Calculated properties

HSE06 hybrid DFT gives an O monovacancy near the interface of HfO₂-capped, In-terminated InP(001) (3.3 Å into the amorphous HfO2 from interface 1, the upper cation-terminated (001) face of InP against HfO2, at a site bonded to 4 Hf) (remark: one site in one model; one charge is only metastable; not converged with the cell's size; a lower structure may be missing; this method missed its lab check; includes rebonding) an optical (vertical) defect level for charge +1 → +2, referenced to the valence band edge of InP of 1.02 eV, an energy gained by relaxing the defect in charge state +2 from the geometry of charge state +1 of 3.67 eV and a 1D configuration coordinate offset ΔQ, charge states +2/+1 of 30.3 amu^½ Å.